Computed values

Crystal	Space group	Case	Method	Ionization potential [eV]
MgCdZnTe3 (010)	Cm	6.7-Å-thick slab	HSE06	5.90
RbMgCrF6	P312	(11-20) surface, 5.2 Å film	PBEsol+U	7.09
InAl2P2Sb	Imm2	(100) surface, 12.3 Å film	mTASK	5.12
Ba2Cu2Cd2S5 (100)	C2/m	19.9-Å-thick slab	HSE06	4.39
GeSiC2	Ama2	(100) surface, 5.3 Å film	rMS-RPBEl	4.86
PdNiF6 (11-20)	R-3	9.8-Å-thick slab	HSE06	9.94
BaO	-	(10-10) film, about 8 Å thick, with Pb for the outermost Ba	HSE06	5.00
LaScO3 (001)	P21/m	12.8-Å-thick slab	r2SCAN+rVV10	5.53
Pb3SeTe2	Pmmn	(010) surface, 6.4 Å film	PBEsol	4.41
Ba2YO3F (100)	P4/nmm	4.3-Å-thick slab	HSE06	4.66
RhGeTe	Pbca	(001) surface, 11.5 Å film	PBEsol	5.10
SiSSe	P21/c	sheet, 3 layers	HISS	7.24
CuHgInTe3	Cm	(010) surface, 11.1 Å film	PBEsol	4.68
Sr2AsI	-	(11-20) thin film, about 9 Å thick, orientation given in the ordered crystal's axes, with nitrogen in place of the outermost arsenic	HSE06	3.00
In4S3Se3 (100)	C2	19.6-Å-thick slab	HSEsol	6.41
HCdOF (010)	Pmn21	11.0-Å-thick slab	PBEsol	6.87
Ga2AlNAs2 (010)	Cm	5.6-Å-thick slab	HISS	5.87
Hf2S3Se	P-3m1	two-dimensional crystal, 2-layer-thick film	HSEsol	6.68
RbMoPO5Cl (100)	P4/nmm	12.9-Å-thick slab	r2SCAN	5.66
KLiO (110)	Cmce	12.8-Å-thick slab	GAM	2.68
MgHg2Te3	Imm2	(010) surface, 13.8 Å film	LAK	5.41
NiO2	P63mc	two-dimensional crystal, 3-layer-thick film	LDA	8.18
Pb3SnSe2Te2 (010)	Cm	8.8-Å-thick slab	HISS	5.09
Sr4O3F2	C2/m	(010) surface, 7.2 Å film	HSE06	4.23